{"compound": "K2[B(OH)3](C4H2O4)", "space_group": "P2_12_12_1", "method": "diffusion Monte Carlo on cohesion (with LDA's fixed nodes)", "DMC cohesive energy [eV/atom]": 4.91}